First-principles data

Task: estimate the G0W0@ωB97X-D3(BJ)//ωB97X-D3(BJ) result for gaseous GaHF (name: fluorohydridogallium) (remark: not checked against measurements).
Answer: binding energy of occupied level 7 (counted from the highest, with levels of like energy grouped) 16.3 eV, binding energy of occupied level 8 (counted from the highest, with levels of like energy grouped) 27.4 eV and binding energy of occupied level 9 (counted from the highest, with levels of like energy grouped) 35.1 eV

Task: estimate the G0W0@ωB97X-D3(BJ)//ωB97X-D3(BJ) result for gaseous BMe2(OCH2CF3) (name: dimethyl(2,2,2-trifluoroethoxy)borane).
Answer: binding energy of occupied level 7 (counted from the highest, with levels of like energy grouped) 14.5 eV, binding energy of occupied level 8 (counted from the highest, with levels of like energy grouped) 15.2 eV, binding energy of occupied level 9 (counted from the highest, with levels of like energy grouped) 15.2 eV, binding energy of occupied level 10 (counted from the highest, with levels of like energy grouped) 15.3 eV, binding energy of occupied level 11 (counted from the highest, with levels of like energy grouped) 15.6 eV and binding energy of occupied level 12 (counted from the highest, with levels of like energy grouped) 15.8 eV

Q: What does G0W0@ωB97X-D3(BJ)//ωB97X-D3(BJ) give for gaseous Zr(NMe2)(OH)3 (name: (dimethylamido)trihydroxozirconium) (remark: not checked against measurements)?
A: The binding energy of occupied level 7 (counted from the highest, with levels of like energy grouped) is 12.1 eV, the binding energy of occupied level 8 (counted from the highest, with levels of like energy grouped) is 12.9 eV, the binding energy of occupied level 9 (counted from the highest, with levels of like energy grouped) is 13.7 eV, the binding energy of occupied level 10 (counted from the highest, with levels of like energy grouped) is 14.9 eV, the binding energy of occupied level 11 (counted from the highest, with levels of like energy grouped) is 15.2 eV and the binding energy of occupied level 12 (counted from the highest, with levels of like energy grouped) is 15.5 eV.

Task: estimate the G0W0@ωB97X-D3(BJ)//ωB97X-D3(BJ) result for gaseous Se(vinyl)2 (name: divinylselenium).
Answer: binding energy of occupied level 7 (counted from the highest, with levels of like energy grouped) 15.8 eV, binding energy of occupied level 8 (counted from the highest, with levels of like energy grouped) 16.2 eV, binding energy of occupied level 9 (counted from the highest, with levels of like energy grouped) 18.3 eV and binding energy of occupied level 10 (counted from the highest, with levels of like energy grouped) 19.5 eV

Task: estimate the G0W0@ωB97X-D3(BJ)//ωB97X-D3(BJ) result for gaseous RhF4 (name: rhodium tetrafluoride) (remark: not checked against measurements).
Answer: binding energy of occupied level 7 (counted from the highest, with levels of like energy grouped) 15.7 eV, binding energy of occupied level 8 (counted from the highest, with levels of like energy grouped) 16.1 eV, binding energy of occupied level 9 (counted from the highest, with levels of like energy grouped) 16.2 eV, binding energy of occupied level 10 (counted from the highest, with levels of like energy grouped) 16.5 eV, binding energy of occupied level 11 (counted from the highest, with levels of like energy grouped) 17.7 eV and binding energy of occupied level 12 (counted from the highest, with levels of like energy grouped) 18.1 eV

Q: What does G0W0@ωB97X-D3(BJ)//ωB97X-D3(BJ) give for gaseous MoCl2(OEt) (name: dichloro(ethoxo)molybdenum) (remark: not checked against measurements)?
A: The binding energy of occupied level 7 (counted from the highest, with levels of like energy grouped) is 12.2 eV, the binding energy of occupied level 8 (counted from the highest, with levels of like energy grouped) is 12.2 eV, the binding energy of occupied level 9 (counted from the highest, with levels of like energy grouped) is 12.6 eV, the binding energy of occupied level 10 (counted from the highest, with levels of like energy grouped) is 12.6 eV, the binding energy of occupied level 11 (counted from the highest, with levels of like energy grouped) is 13.0 eV and the binding energy of occupied level 12 (counted from the highest, with levels of like energy grouped) is 13.1 eV.

Q: What does G0W0@ωB97X-D3(BJ)//ωB97X-D3(BJ) give for gaseous MoOCl(NH2) (name: amidochlorooxomolybdenum) (remark: not checked against measurements; a ground state's spin is unsure)?
A: The binding energy of occupied level 7 (counted from the highest, with levels of like energy grouped) is 11.6 eV, the binding energy of occupied level 8 (counted from the highest, with levels of like energy grouped) is 12.2 eV, the binding energy of occupied level 9 (counted from the highest, with levels of like energy grouped) is 13.5 eV, the binding energy of occupied level 10 (counted from the highest, with levels of like energy grouped) is 13.6 eV, the binding energy of occupied level 11 (counted from the highest, with levels of like energy grouped) is 14.0 eV and the binding energy of occupied level 12 (counted from the highest, with levels of like energy grouped) is 14.9 eV.

Q: What does G0W0@ωB97X-D3(BJ)//ωB97X-D3(BJ) give for gaseous WOCl4(PMe3) (name: tetrachlorooxo(trimethylphosphine)tungsten) (remark: not checked against measurements)?
A: The binding energy of occupied level 7 (counted from the highest, with levels of like energy grouped) is 11.5 eV, the binding energy of occupied level 8 (counted from the highest, with levels of like energy grouped) is 12.1 eV, the binding energy of occupied level 9 (counted from the highest, with levels of like energy grouped) is 12.4 eV, the binding energy of occupied level 10 (counted from the highest, with levels of like energy grouped) is 12.6 eV, the binding energy of occupied level 11 (counted from the highest, with levels of like energy grouped) is 12.9 eV and the binding energy of occupied level 12 (counted from the highest, with levels of like energy grouped) is 13.0 eV.

Task: estimate the G0W0@ωB97X-D3(BJ)//ωB97X-D3(BJ) result for gaseous TiH(vinyl)3 (name: hydridotrivinyltitanium) (remark: not checked against measurements).
Answer: binding energy of occupied level 7 (counted from the highest, with levels of like energy grouped) 15.8 eV, binding energy of occupied level 8 (counted from the highest, with levels of like energy grouped) 16.1 eV, binding energy of occupied level 9 (counted from the highest, with levels of like energy grouped) 18.7 eV, binding energy of occupied level 10 (counted from the highest, with levels of like energy grouped) 18.8 eV and binding energy of occupied level 11 (counted from the highest, with levels of like energy grouped) 24.2 eV

Q: What does G0W0@ωB97X-D3(BJ)//ωB97X-D3(BJ) give for gaseous CoH(CO) (name: carbonylhydridocobalt) (remark: not checked against measurements)?
A: The binding energy of occupied level 7 (counted from the highest, with levels of like energy grouped) is 11.2 eV, the binding energy of occupied level 8 (counted from the highest, with levels of like energy grouped) is 16.5 eV, the binding energy of occupied level 9 (counted from the highest, with levels of like energy grouped) is 16.5 eV, the binding energy of occupied level 10 (counted from the highest, with levels of like energy grouped) is 16.9 eV, the binding energy of occupied level 11 (counted from the highest, with levels of like energy grouped) is 19.9 eV and the binding energy of occupied level 12 (counted from the highest, with levels of like energy grouped) is 35.8 eV.

Q: What does G0W0@ωB97X-D3(BJ)//ωB97X-D3(BJ) give for gaseous WCl(NH2) (name: amidochlorotungsten) (remark: not checked against measurements; a ground state's spin is unsure)?
A: The binding energy of occupied level 7 (counted from the highest, with levels of like energy grouped) is 11.5 eV, the binding energy of occupied level 8 (counted from the highest, with levels of like energy grouped) is 11.8 eV, the binding energy of occupied level 9 (counted from the highest, with levels of like energy grouped) is 12.2 eV, the binding energy of occupied level 10 (counted from the highest, with levels of like energy grouped) is 12.5 eV, the binding energy of occupied level 11 (counted from the highest, with levels of like energy grouped) is 14.4 eV and the binding energy of occupied level 12 (counted from the highest, with levels of like energy grouped) is 14.7 eV.

Q: What does G0W0@ωB97X-D3(BJ)//ωB97X-D3(BJ) give for gaseous BOCl2 (name: dichlorooxoboron) (remark: not checked against measurements)?
A: The binding energy of occupied level 7 (counted from the highest, with levels of like energy grouped) is 14.2 eV, the binding energy of occupied level 8 (counted from the highest, with levels of like energy grouped) is 15.0 eV, the binding energy of occupied level 9 (counted from the highest, with levels of like energy grouped) is 15.4 eV, the binding energy of occupied level 10 (counted from the highest, with levels of like energy grouped) is 15.6 eV, the binding energy of occupied level 11 (counted from the highest, with levels of like energy grouped) is 15.9 eV and the binding energy of occupied level 12 (counted from the highest, with levels of like energy grouped) is 16.4 eV.

Q: What does G0W0@ωB97X-D3(BJ)//ωB97X-D3(BJ) give for gaseous RhMe(CO)2 (name: dicarbonyl(methyl)rhodium) (remark: not checked against measurements)?
A: The binding energy of occupied level 7 (counted from the highest, with levels of like energy grouped) is 13.8 eV, the binding energy of occupied level 8 (counted from the highest, with levels of like energy grouped) is 15.9 eV, the binding energy of occupied level 9 (counted from the highest, with levels of like energy grouped) is 16.3 eV, the binding energy of occupied level 10 (counted from the highest, with levels of like energy grouped) is 19.1 eV, the binding energy of occupied level 11 (counted from the highest, with levels of like energy grouped) is 21.6 eV and the binding energy of occupied level 12 (counted from the highest, with levels of like energy grouped) is 35.0 eV.

Task: estimate the G0W0@ωB97X-D3(BJ)//ωB97X-D3(BJ) result for gaseous CHFBr2 (name: dibromofluoromethane).
Answer: binding energy of occupied level 7 (counted from the highest, with levels of like energy grouped) 17.5 eV and binding energy of occupied level 8 (counted from the highest, with levels of like energy grouped) 18.9 eV

Q: What does G0W0@ωB97X-D3(BJ)//ωB97X-D3(BJ) give for gaseous Ir(thd)(CO)2 (name: dicarbonyl(2,2,6,6-tetramethyl-3,5-heptanedionato)iridium) (remark: not checked against measurements)?
A: The binding energy of occupied level 7 (counted from the highest, with levels of like energy grouped) is 11.5 eV, the binding energy of occupied level 8 (counted from the highest, with levels of like energy grouped) is 12.0 eV, the binding energy of occupied level 9 (counted from the highest, with levels of like energy grouped) is 12.9 eV, the binding energy of occupied level 10 (counted from the highest, with levels of like energy grouped) is 13.1 eV, the binding energy of occupied level 11 (counted from the highest, with levels of like energy grouped) is 13.2 eV and the binding energy of occupied level 12 (counted from the highest, with levels of like energy grouped) is 13.3 eV.

Q: What does G0W0@ωB97X-D3(BJ)//ωB97X-D3(BJ) give for gaseous Nb(NH2)4 (name: tetraamidoniobium) (remark: not checked against measurements)?
A: The binding energy of occupied level 7 (counted from the highest, with levels of like energy grouped) is 13.0 eV, the binding energy of occupied level 8 (counted from the highest, with levels of like energy grouped) is 15.7 eV, the binding energy of occupied level 9 (counted from the highest, with levels of like energy grouped) is 16.0 eV and the binding energy of occupied level 10 (counted from the highest, with levels of like energy grouped) is 25.3 eV.